Simulation summary

Formula; Symmetry; Method; Result
As2AuBa6N; P2_1/c, No. 14; r²SCAN+rVV10; states at the Fermi level 0.21 per eV per atom
VFe2Pt8; C2/m; DFT-r2SCAN; "electrons per atom (filled shells, V 3d) 3.7; band centre from the Fermi level (filled shells, V 3d) -2.23 eV; electrons per atom (filled shells, Fe 3d) 6.4; band centre from the Fermi level (filled shells, Fe 3d) -3.84 eV; electrons per atom (filled shells, Pt 5d) 9.0; band centre from the Fermi level (filled shells, Pt 5d) -3.69 eV"